DFT results

fcc Cu(111) / Mo-terminated A15 Mo3Si(001) junction, written bottom/top, 17:4 surface unit cells matched, mismatch strain up to 1.9%, each crystal twisted by 7° from the previous one (close-packed rows) by RPBE (remark: the same calculation in r2SCAN missed its lab check; an idealized interface; a lower structure may exist) → Cu/Mo3Si work of adhesion, Cu lower and Mo3Si upper 2.85 J m⁻²
amorphous InGaZnO4 of low density (5.53 g/cm³), O atom (bonded to 3 In and 1 Zn at 2.04 to 2.55 Å), defect-free, quenched sample 8 by r²SCAN with semicore states (remark: such values missed their lab check; a learned potential made the glass) → oxygen-17 quadrupolar coupling C_Q 2.63 MHz